Ba2IrPdZn6 (Fm-3m) by DFT-r2SCAN => plasma frequency 3.56 eV, √⟨v_F²⟩ 7.12 ×10⁵ m/s, resistivity–mean free path product (ρλ) 30.3 ×10⁻¹⁶ Ω m²
AgMg$_{3}$S$_{4}$ (Pm-3m) by DFT-r2SCAN => plasma frequency 3.50 eV, √⟨v_F²⟩ 7.66 ×10⁵ m/s, resistivity–mean free path product (ρλ) 31.1 ×10⁻¹⁶ Ω m²
Sc5Se8 (C2/m) by r2SCAN+rVV10 => plasma frequency 2.03 eV, √⟨v_F²⟩ 3.25 ×10⁵ m/s, resistivity–mean free path product (ρλ) 41.0 ×10⁻¹⁶ Ω m², smallest principal plasma frequency 1.63 eV, plasma frequency along the direction where it is highest 2.22 eV, product of resistivity and electron mean free path along the most favourable axis 34.7 ×10⁻¹⁶ Ω m²
Ca$_{2}$AuAl$_{7}$ (P4mm) by DFT-r2SCAN => plasma frequency 4.20 eV, √⟨v_F²⟩ 8.03 ×10⁵ m/s, resistivity–mean free path product (ρλ) 23.8 ×10⁻¹⁶ Ω m², smallest principal plasma frequency 1.57 eV, plasma frequency along the direction where it is highest 5.03 eV, product of resistivity and electron mean free path along the most favourable axis 16.9 ×10⁻¹⁶ Ω m²
Mn2Pd2PtCu2 (C2/m) by DFT-r2SCAN => plasma frequency 3.91 eV, √⟨v_F²⟩ 4.39 ×10⁵ m/s, resistivity–mean free path product (ρλ) 15.6 ×10⁻¹⁶ Ω m², smallest principal plasma frequency 2.90 eV, plasma frequency along the direction where it is highest 4.93 eV, product of resistivity and electron mean free path along the most favourable axis 10.6 ×10⁻¹⁶ Ω m²
Ni$_{3}$PtSi$_{4}$ (Pmm2) by DFT-r2SCAN => plasma frequency 4.55 eV, √⟨v_F²⟩ 6.23 ×10⁵ m/s, resistivity–mean free path product (ρλ) 16.2 ×10⁻¹⁶ Ω m², smallest principal plasma frequency 3.99 eV, plasma frequency along the direction where it is highest 5.14 eV, product of resistivity and electron mean free path along the most favourable axis 12.1 ×10⁻¹⁶ Ω m²
Pd$_{3}$Au$_{2}$Sn$_{2}$ (C2/m) by DFT-r2SCAN => plasma frequency 5.95 eV, √⟨v_F²⟩ 8.20 ×10⁵ m/s, resistivity–mean free path product (ρλ) 12.4 ×10⁻¹⁶ Ω m², smallest principal plasma frequency 4.79 eV, plasma frequency along the direction where it is highest 6.88 eV, product of resistivity and electron mean free path along the most favourable axis 9.55 ×10⁻¹⁶ Ω m²
MnSbF2 (R-3m) by r2SCAN+U+rVV10 => plasma frequency 6.38 eV, √⟨v_F²⟩ 11.7 ×10⁵ m/s, resistivity–mean free path product (ρλ) 15.7 ×10⁻¹⁶ Ω m², smallest principal plasma frequency 0.19 eV, plasma frequency along the direction where it is highest 7.82 eV, product of resistivity and electron mean free path along the most favourable axis 10.5 ×10⁻¹⁶ Ω m²
Ag7SbSe6 (R3) by DFT-r2SCAN => plasma frequency 0.80 eV, √⟨v_F²⟩ 2.83 ×10⁵ m/s, resistivity–mean free path product (ρλ) 272 ×10⁻¹⁶ Ω m², smallest principal plasma frequency 0.77 eV, plasma frequency along the direction where it is highest 0.82 eV, product of resistivity and electron mean free path along the most favourable axis 229 ×10⁻¹⁶ Ω m²
Hf$_{3}$Ir$_{2}$Zn (Cmmm) by DFT-r2SCAN => plasma frequency 4.50 eV, √⟨v_F²⟩ 4.72 ×10⁵ m/s, resistivity–mean free path product (ρλ) 12.1 ×10⁻¹⁶ Ω m², smallest principal plasma frequency 3.42 eV, plasma frequency along the direction where it is highest 5.69 eV, product of resistivity and electron mean free path along the most favourable axis 7.98 ×10⁻¹⁶ Ω m²
Hf2MoIr (P4/mmm) by DFT-r2SCAN => plasma frequency 5.08 eV, √⟨v_F²⟩ 4.97 ×10⁵ m/s, resistivity–mean free path product (ρλ) 11.0 ×10⁻¹⁶ Ω m², smallest principal plasma frequency 4.64 eV, plasma frequency along the direction where it is highest 5.87 eV, product of resistivity and electron mean free path along the most favourable axis 8.15 ×10⁻¹⁶ Ω m²
TiTa$_{5}$W$_{6}$ (Immm) by DFT-r2SCAN => plasma frequency 6.79 eV, √⟨v_F²⟩ 5.74 ×10⁵ m/s, resistivity–mean free path product (ρλ) 6.76 ×10⁻¹⁶ Ω m², smallest principal plasma frequency 6.37 eV, plasma frequency along the direction where it is highest 7.54 eV, product of resistivity and electron mean free path along the most favourable axis 5.55 ×10⁻¹⁶ Ω m²
CaPtAg (Imma) by DFT-r2SCAN => plasma frequency 4.34 eV, √⟨v_F²⟩ 6.93 ×10⁵ m/s, resistivity–mean free path product (ρλ) 18.8 ×10⁻¹⁶ Ω m², smallest principal plasma frequency 4.18 eV, plasma frequency along the direction where it is highest 4.43 eV, product of resistivity and electron mean free path along the most favourable axis 18.1 ×10⁻¹⁶ Ω m²
Hf$_{5}$TaCo$_{6}$ (Immm) by DFT-r2SCAN => plasma frequency 3.55 eV, √⟨v_F²⟩ 3.91 ×10⁵ m/s, resistivity–mean free path product (ρλ) 16.7 ×10⁻¹⁶ Ω m², smallest principal plasma frequency 3.38 eV, plasma frequency along the direction where it is highest 3.69 eV, product of resistivity and electron mean free path along the most favourable axis 15.7 ×10⁻¹⁶ Ω m²
ScMoB2 (Amm2) by DFT-r2SCAN => plasma frequency 4.47 eV, √⟨v_F²⟩ 4.97 ×10⁵ m/s, resistivity–mean free path product (ρλ) 12.8 ×10⁻¹⁶ Ω m², smallest principal plasma frequency 2.55 eV, plasma frequency along the direction where it is highest 6.49 eV, product of resistivity and electron mean free path along the most favourable axis 6.09 ×10⁻¹⁶ Ω m²
MgAg$_{3}$Al$_{2}$ (P4/mmm) by DFT-r2SCAN => plasma frequency 6.76 eV, √⟨v_F²⟩ 11.3 ×10⁵ m/s, resistivity–mean free path product (ρλ) 13.2 ×10⁻¹⁶ Ω m², smallest principal plasma frequency 6.23 eV, plasma frequency along the direction where it is highest 7.01 eV, product of resistivity and electron mean free path along the most favourable axis 12.1 ×10⁻¹⁶ Ω m²